| Compound | Symmetry | Case | Theory | Remark | Result |
|---|---|---|---|---|---|
| AlN | - | Ge dopant on a N site, charge +1, spin 1, about Cs symmetry, nucleus: N with 4 Al at 1.86 to 1.90 Å, 3.05 Å from the atom with the most spin, mean of 2 alike | r2SCAN on HSE06 geometries | - | CQ(¹⁴N) 0.29 MHz; net spin within the atom's Voronoi cell 0.091 electrons |
| GaSb | F-43m | antiphase boundary on (110), under 3% compressive strain along the plane's normal, counting the work against that constant stress | r2SCAN meta-GGA | - | normal displacement across the fault (positive for expansion) 0.017 Å |
| Si(100)-(2×1), with one H on each dimer atom | - | etch step (*Si)2(*SiH)SiCl + H2O(g) → (*Si)2SiCl(OH) + *SiH2 (H2O breaking the Si-Si dimer bond), 1.18 nm² cell | transition-state theory on rev-vdW-DF2//r2SCAN+rVV10 | r2SCAN+rVV10 missed its lab check on barriers | log10 of the rate of passage through the TS in s⁻¹ per free site from the gas-phase reactant at 1 Torr and 25 °C -15.2; log10 of the rate of passage through the TS in s⁻¹ per free site from the gas-phase reactant at 1 Torr and 250 °C -7.7; log10 of the rate of passage through the TS in s⁻¹ per free site from the gas-phase reactant at 1 Torr and 600 °C -3.6; common logarithm of the rate coefficient in s⁻¹ for crossing the barrier from the adsorbed state at 25 °C -8.9; common logarithm of the rate coefficient in s⁻¹ for crossing the barrier from the adsorbed state at 250 °C -0.3 |
| 4H-SiC | - | O dopant on a C site, 4H, hexagonal C site, charge state +1, 1 unpaired electron | HSE06 hybrid DFT | from a small supercell, whose images affect the defect strongly | on-site force constant of O along the softest direction 6.9 eV/Å²; intermediate principal value of the onsite force-constant tensor Φii of the oxygen atom 13.7 eV/Å²; O self-force constant along the stiffest principal axis 14.8 eV/Å² |
| antipolar orthorhombic (Pbca) ZrO2 with Ce on 12.5% of the cation sites, with the dopants clustered on neighbouring sites | - | Zr₂₈Ce₄O₆₄ supercell, zero stress | HSE06 on r2SCAN+rVV10 geometries | not checked against measurements | highest occupied state relative to that of the ferroelectric Pca2_1 phase (anion alignment) -0.12 eV; conduction band minimum relative to that of the polar Pca21 phase (aligned at the anions) 0.00 eV |
| bare Co(0001) surface | - | reaction Ru(EtCp)(NC4H4) → C11H12NRu* + H* (by C-H scission; Ru(EtCp)(NC4H4) = (ethylcyclopentadienyl)(pyrrolyl)ruthenium), supercell area of 0.84 nm² | rev-vdW-DF2//r2SCAN+rVV10 | r2SCAN+rVV10 missed its lab check on barriers; a higher saddle may lie on the way; crowded by its periodic images; the adsorbed molecule has a nearly broken bond | activation energy Ea referenced to the adsorbed state 1.28 eV |
| gaseous SiCpCl | - | name: chloro(cyclopentadienyl)silicon | ωB97M-V//ωB97X-D3(BJ) | not checked against measurements | vertical IE 9.03 eV; first adiabatic ionization energy 8.10 eV; adiabatic electron affinity (AEA) for forming the rearranged anion 0.40 eV; anion VDE (rearranged anion structure) 1.18 eV |
| amorphous gallium zinc oxide with an atomic Ga:Zn ratio of 1:1 | - | O atom (bonded to 1 Ga and 2 Zn; 2.44 Å from the defect) at interstitial H (charge +1; as a hydroxyl; nearest metals Zn at 2.4 Å, Zn at 2.4 Å, Zn at 2.5 Å, Ga at 2.6 Å and Ga at 2.7 Å) | HSE06 on r2SCAN geometries | such values missed their lab check; a learned potential made the glass; includes a lasting rearrangement of the glass; the sign means little, as η is near 1 | ¹⁷O NMR quadrupolar coupling parameter C_Q 5.28 MHz |
| bare Mo(110) surface | - | reaction MoCl5 → MoCl4* + Cl* at a full inhibitor layer of N,N-dimethylaniline (bound by PhNMe2 → C8H10N* + ½ H2; 2.0 per nm²), 10 Pa gas pressure, 1.54 nm² cell | transition-state theory on r2SCAN+rVV10 | not checked against measurements; the product can fall back, so it assumes a further step that takes 1 s; with estimated vibrations | log10(net TOF / s⁻¹) at 250 °C, without competing reactions -2.4; log10(net TOF / s⁻¹) at 400 °C, without competing reactions -1.9; log10(net TOF / s⁻¹) at 550 °C, without competing reactions -1.5 |
| monoclinic ZrO₂ with a (1̄11) twin boundary | - | - | DFT (PBEsol) | not checked against measurements; may depend on the cell's size | work of separation into two free surfaces 1.37 J m⁻² |
| a-In–Ga–Zn–O with cation ratio In:Ga:Zn = 5:1:6 | - | O atom (bonded to 1 In and 3 Zn; 3.11 Å from the defect) at an O vacancy (charge 0; the missing O was bonded to 2 In and 2 Zn; nearest metals Zn at 2.1 Å, In at 2.3 Å, Zn at 2.3 Å, In at 2.5 Å and Zn at 2.9 Å) | r2SCAN meta-GGA | not checked against measurements; a learned potential made the glass; it may ionize in a larger cell; with the core hole its sign may differ | initial-state O 1s core-level binding energy shift relative to the O average in the defect-free film 0.40 eV; O 1s binding energy shift in the initial-state approximation, relative to the same atom without the defect 0.08 eV |
| a 4-atom Ni cluster on Ti(0001) | - | unreacted with the surface | r2SCAN+rVV10 | this method missed its lab check; the slab's magnetism may be an artefact | energy of the heaped or upright form less the flat-lying form 2.04 eV |
| nitrogen-decorated oxygen vacancy close to the a-Al₂O₃/bixbyite-In₂O₃(001) interface | - | 4.7 Å inside the bixbyite In₂O₃ layer, measured from interface 1 | TASK | one site in one model; a metastable level in HSE06; the same calculation in HSE06 missed its lab check | charge-transition level (+2/+1) above the valence band edge of bixbyite In₂O₃ 0.84 eV; charge-transition level (+1/0) above the valence band edge of bixbyite In₂O₃ 0.48 eV |
| Sb substituting for W in free-standing monolayer 2H-WS₂ | - | - | rev-vdW-DF2 | such values missed their lab check | trap level Et − Ev (-/2-) 2.37 eV; trap depth Ec − Et (-/2-) -0.50 eV; ε(-1/-2) vs. vacuum -3.56 eV |
| HfI₄ adsorbed on a bare anatase TiO₂(101) slab | - | molecular adsorbate, areal density 0.86 nm⁻² | rev-vdW-DF2//r2SCAN+rVV10 | not checked against measurements | adsorption energy, negative when adsorption is favourable -2.03 eV |
| amorphous In-Ga-Zn oxide (In:Ga:Zn = 4:2:3) | - | Zn atom (with a share of the trapped electrons; neighbours O at 1.91, 1.91 and 2.11 Å; nearest metal In at 2.70 Å; 3.77 Å from the defect) at interstitial H (charge -1; as a hydroxyl; nearest metals In at 2.4 Å, In at 2.5 Å, Ga at 2.9 Å, Ga at 2.9 Å and In at 3.1 Å) | HSE06 on r2SCAN geometries | such values missed their lab check; a learned potential made the glass; it may ionize in a larger cell; metals trap two of the electrons, and in HSE06 such forms are almost never as stable as charge +1; includes a lasting rearrangement of the glass | C_Q(⁶⁷Zn) -29.8 MHz; ηQ 0.14 |
| atomic Cl adlayer on Al/Ru-terminated RuAl(110) | - | A = 1.01 nm² | harmonic free energies on optB88-vdW//rev-vdW-DF2 | not checked against measurements; rough, and ignores reactions | equilibrium surface coverage at 200 °C under 10 Pa of Cl₂ 9.9 per nm²; equilibrium surface coverage at 300 °C under 10 Pa of Cl₂ 9.9 per nm²; equilibrium surface coverage at 400 °C under 10 Pa of Cl₂ 7.9 per nm² |
| bare W(110) surface | - | reaction [C5H7O2]* + MoCl5 → Cl* + [C5H7O2]MoCl4* at a full inhibitor layer of acetylacetone (enol) (bound by Hacac → C5H7O2* + ½ H2; 2.7 per nm²), 10 Pa gas pressure, 1.48 nm² cell | transition-state theory on rev-vdW-DF2//r2SCAN+rVV10 | not checked against measurements; a lower path may exist; from a constrained structure, not a true saddle; the top may be a constrained point on the way into the layer; with estimated vibrations | Arrhenius activation energy referenced to the adsorbed state at 400 °C 0.84 eV; log10 of the rate constant from the adsorbed state in s⁻¹ at 400 °C 7.3; base-10 logarithm of the per-site forward rate in s⁻¹ at 400 °C, assuming no reverse reaction 0.9 |
| amorphous indium zinc oxide with an atomic In:Zn ratio of 2:1 | - | In atom (neighbours O at 2.14, 2.15, 2.15, 2.15, 2.19 and 2.23 Å; nearest metal Zn at 2.88 Å; 4.49 Å from the defect) at interstitial H (charge 0; as H on metal; nearest metals Zn at 1.7 Å, In at 2.1 Å, Zn at 3.0 Å, Zn at 3.3 Å and In at 3.4 Å) | r2SCAN meta-GGA | a learned potential made the glass; the structure isn't a minimum in HSE06; this form is never the stable one in HSE06 | integrated s spin density within the atom's PAW sphere -0.001 electrons; atomic p spin population (PAW sphere) 0.000 electrons; d component of the site-projected spin magnetisation (PAW sphere) 0.001 electrons |
| a shorted capacitor of polar (Pca21) Hf0.5Zr0.5O2 (001) between Ti-ended TiN(111) electrodes | - | 8 cation planes thick, ordered alloy, rock-salt TiN strained to fit the film, abrupt single-domain model, polarization counted from cubic fluorite, with Ti in place of all the outermost cations at its top interface, at the bottom electrode | r2SCAN+rVV10 | this method missed its lab check; sensitive to spin; includes any change in the interface's bonding | electron barrier change ΔΦn upon polarization switching (away from the electrode minus toward it) 0.43 eV; thick-film-scaled ΔΦB for electrons (P away from electrode − P toward electrode) 0.50 eV; effective screening length λ 0.040 Å |
| gas-phase dissociative electron attachment e⁻ + MoO(OEt) → MoO + OEt⁻ | - | - | ωB97M-V//ωB97X-D3(BJ) | not checked against measurements | thermochemical threshold at 0 K 2.90 eV |
| clean m-HfO₂(001) | - | etch step Cl2(g) → Cl (on 1 Hf and 1 O) + Cl (on 2 Hf) (Cl2 breaking its Cl-Cl bond), cell area 1.06 nm² | r2SCAN+rVV10 | not checked against measurements; the surface is metastable, as it has a lower form | adsorption energy E_ads prior to reaction, with negative values for exothermic adsorption -0.81 eV; reaction energy relative to the separated reactants -1.99 eV |
| amorphous InGaZnO4 (cooled at 270 K/ps) | - | Zn atom (neighbours O at 1.89, 1.97 and 1.99 Å; H at 1.66 Å; nearest metal Zn at 2.84 Å; 1.66 Å from the defect) at an O vacancy holding one H (charge +1; as H on metal; the missing O was bonded to 2 In and 2 Zn; nearest metals Zn at 1.8 Å, Zn at 1.8 Å, In at 2.6 Å, In at 2.7 Å and Ga at 2.8 Å) | r2SCAN meta-GGA | not checked against measurements; a learned potential made the glass; without the cell's charged background, about 0.2 eV higher per unit of positive charge; with the core hole its sign may differ | initial-state Zn 1s core-level binding energy shift relative to the Zn average in the defect-free film 0.17 eV; Zn 1s binding energy shift in the initial-state approximation, relative to the same atom without the defect 0.70 eV |
| bare TiN(100) | - | C atom (bonded to 2 H, C and Ru; one of 2 alike) of intact adsorbed tricarbonyl(2,3-dimethylbutadiene)ruthenium, coverage 0.86 per nm² | PBEsol ΔSCF on r2SCAN+rVV10 geometries | its lab check passed, but had no case like this; the hole is probably overscreened in this small cell; a charge-transfer final state, so the main line may lie higher | binding energy Eb of the carbon 1s level with respect to the Fermi energy after calibration to one experimental line 284.43 eV |